Computed values

porous organosilica glass (SiCOH) with Me/Si = 2/3 (simulation cell: Si27C18O45H54), one NO molecule | r2SCAN+rVV10 (remark: not checked against measurements; the glass is a bond-switching model; the search can miss sites where the gas takes an electron or reacts; in some cells the top is approximate, as no saddle converged, or a lower path may be missing) | barrier to permeation (highest point of the easiest path through the glass, relative to the free gas, median over 5 cells): -0.13 eV | barrier to permeation with zero-point energy (highest point of the easiest path through the glass, relative to the free gas, median over 5 cells): -0.12 eV | barrier to diffusion (highest point of the easiest path through the glass, relative to the lowest site, median over 5 cells): 0.12 eV | barrier to diffusion with zero-point energy (highest point of the easiest path through the glass, relative to the lowest site, median over 5 cells): 0.11 eV
amorphous ZnSnO3, one H2 molecule, at one cell's bottleneck, centred 1.52 Å from the nearest atom of the undisturbed glass, closest contact H to O 1.85 Å | r2SCAN on r2SCAN+rVV10 geometries (remark: not checked against measurements; a learned potential made the glass; bonds of the glass change; for the intact gas, which may also react with the glass; one of the path's saddles is unconfirmed, so the barrier may be too low; a lower path may be missing) | barrier to permeation (highest point of the easiest path through the glass, relative to the free gas): 1.79 eV | barrier to diffusion (highest point of the easiest path through the glass, relative to the lowest site): 1.54 eV
amorphous TiSi2O6, one NO molecule, at one cell's bottleneck, in a ring of 3 Ti, 4 Si and 7 O atoms, centred 2.12 Å from the nearest atom of the undisturbed glass, closest contact O to O 2.47 Å | PBE0-D3(BJ) on r2SCAN+rVV10 geometries (remark: not checked against measurements; a learned potential made the glass; the search can miss sites where the gas takes an electron or reacts; the top is approximate, as no saddle converged) | barrier to permeation (highest point of the easiest path through the glass, relative to the free gas): 0.92 eV | barrier to diffusion (highest point of the easiest path through the glass, relative to the lowest site): 1.19 eV
amorphous In2O3, one H2 molecule, at one cell's bottleneck, in a ring of 3 In and 3 O atoms, centred 1.81 Å from the nearest atom of the undisturbed glass, closest contact H to O 1.71 Å | r2SCAN on r2SCAN+rVV10 geometries (remark: not checked against measurements; a learned potential made the glass; for the intact gas, which may also react with the glass; the barrier is only a lower bound for its path) | barrier to permeation (highest point of the easiest path through the glass, relative to the free gas): 2.52 eV | barrier to diffusion (highest point of the easiest path through the glass, relative to the lowest site): 1.84 eV